When a defect pair of a Be-on-Si substitution and O at an interstitial site (Be_{Si}–O_{i}) in 4H-SiC (4H polytype, charge -1, Cs symmetry, local vibrational mode: the highest of 4, mainly a stretch of C-O) is calculated with HSE06 at r²SCAN's lattice, the ν_harm is 1326 cm⁻¹.